DFT results

Ti adatom on free-standing 1L 1H-WS2 with a WS6 nanopore (one W and all six S bonded to it absent) by rev-vdW-DF2 on r2SCAN+rVV10 geometries (remark: not checked against measurements; the empty opening is metastable; leaving the opening costs more; this method shows no barrier at that structure) -> through-plane migration barrier across the sheet from the deepest site -0.02 eV
one Al atom on free-standing pristine monolayer WSe2 in the 1H phase, under 4% biaxial tension by rev-vdW-DF2 on r2SCAN+rVV10 geometries (remark: not checked against measurements; at its deepest site the atom has taken the place of one W, which it pushed off) -> through-plane migration barrier across the sheet from the deepest site 1.40 eV
one Re atom on defect-free freestanding single-layer 1T-SnS2 by r2SCAN+rVV10 (remark: not checked against measurements; a lower state that displaces an atom of the sheet isn't counted) -> through-plane migration barrier across the sheet from the deepest site 1.97 eV
one O atom on free-standing graphene with a divacancy whose 4 rim atoms each carry one H by r2SCAN+rVV10 (remark: r2SCAN+rVV10 missed the one such barrier measured; only between two bound sites, not for getting free; a lower state that displaces an atom of the sheet isn't counted) -> activation energy for passage through the sheet from the lowest-energy site 1.26 eV
single zirconium adatom on suspended monolayer InSe without defects by rev-vdW-DF2 on r2SCAN+rVV10 geometries (remark: not checked against measurements; may not be converged; the highest hop lies on one face, not in the crossing; a lower state that displaces an atom of the sheet isn't counted) -> through-plane migration barrier across the sheet from the deepest site 1.80 eV
V adatom on porous free-standing graphene lacking one six-atom ring, the 6 dangling-bond edge atoms each capped by one F by rev-vdW-DF2 on r2SCAN+rVV10 geometries (remark: not checked against measurements; leaving the opening costs more; a lower state that displaces an atom of the sheet isn't counted) -> through-plane migration barrier across the sheet from the deepest site 0.26 eV
one Zr atom on free-standing monolayer 1T-PtSe2 with two Se vacancies, one in each face and as close as they can be by RPBE on r2SCAN+rVV10 geometries (remark: not checked against measurements; may not be converged; assumes that the spin changes freely; leaving the opening costs more; at its deepest site the atom has taken the place of one Pt, which it pushed off; a lower state that displaces an atom of the sheet isn't counted) -> through-plane migration barrier across the sheet from the deepest site 1.39 eV
one Mo atom on a free-standing 1H-MoS2 monolayer with an S tetravacancy, two adjacent sites vacant in both the top and bottom faces by RPBE on r2SCAN+rVV10 geometries (remark: not checked against measurements; leaving the opening costs more) -> through-plane migration barrier across the sheet from the deepest site 1.83 eV